RbSb(AsO4)2 (space group No. 148) / r²SCAN / energy offset between the first and second valence bands 0.00 eV
YMgZn10 (space group No. 47) / r²SCAN / Y 4d contribution to N(EF) in states per eV per Y atom 0.88 / Zn 3d contribution to N(EF) in states per eV per Zn atom 0.007
C16H12Cu2HgI4N2S (space group No. 15) / r²SCAN+rVV10 / average Bader volume of I 47.6 Å^3
Ag2Pb2NpO6 (space group No. 12) / r²SCAN / energy above the hull (EAH) 80 meV/atom / cohesive energy Ec 4.56 eV per atom / density 7.24 g/cm3 / formation energy per atom including spin-orbit coupling -1.538 eV per atom
LiAl(CN2)2 (space group No. 60) / r²SCAN / ∂Eg/∂p -20.3 meV/GPa / computed band-gap deformation potential dE_g/d ln V 1.82 eV / computed volume deformation potential of the minimum direct band gap 1.33 eV / bulk modulus (K) 89.3 GPa
GdMo2Al4 (space group No. 139) / r²SCAN / interband ε2 at 3 eV 13 / interband ε2 at 5 eV 12
CuFeCm2O6 (space group No. 14) / r²SCAN+U shifted to the HSE06 gap / long-wavelength refractive index 2.87 / optical permittivity ε_opt 8.21 / real part of the complex refractive index at 589 nm 3.49 / long-wavelength Δn 0.057 / double refraction for 589 nm light 0.578 / photon energy hν at the 1 per micron onset of direct absorption 1.84 eV
V12NiGe3 (space group No. 47) / r²SCAN / density of states at the Fermi level 1.14 per eV per atom
Ti4Mn3Ga (space group No. 123) / r²SCAN / average Bader volume of Ti 10.6 Å^3 / average Bader volume of Mn 17.2 Å^3 / average Bader volume of Ga 19.0 Å^3
C12H16Cl2N2Si (space group No. 2) / r²SCAN+rVV10 / closest H–C contact distance 1.08 angstrom / closest N–C contact distance 1.34 angstrom / first-neighbor distance r(C–C) 1.38 angstrom / closest H–Si contact distance 1.48 angstrom / closest Si–Cl contact distance 2.30 angstrom
La4SbTe3 (space group No. 139) / r²SCAN+rVV10 / electron occupation of the 5d subshell per lanthanum atom 2.2 / electron occupation of the 4f subshell per lanthanum atom 0.2 / band center ε_4f − EF of occupied La states -1.99 eV / electron occupation of the 5s subshell per antimony atom 1.5 / band center ε_5s − EF of occupied Sb states -9.39 eV / electron occupation of the 5p subshell per antimony atom 3.7
Cs2PbCuCl5 (space group No. 36) / r²SCAN+rVV10 / computed energy gap 2.21 eV
Na4I3Br (space group No. 13) / r²SCAN+rVV10 / energy above the hull (EAH) 9 meV/atom / cohesive energy Ec 2.84 eV per atom / density 3.70 g/cm3 / formation energy per atom including spin-orbit coupling -1.533 eV per atom
CaCu2Al5 (space group No. 71) / r²SCAN / Cu quadrupolar coupling magnitude 1.45 MHz / frequency of the uppermost Cu NQR line 0.740 MHz
K2Os3WO12 (space group No. 8) / r²SCAN shifted to the HSE06 gap / refractive index n at 8° from [100] (λ = 589 nm) 2.42 / refractive index along the b axis at 589 nm 1.89 / refractive index at 589 nm for light polarized nearly perpendicular to the ab plane 2.17
MgPd5Ag2 (space group I4/mmm) / r²SCAN / density of states at the Fermi level 0.71 per eV per atom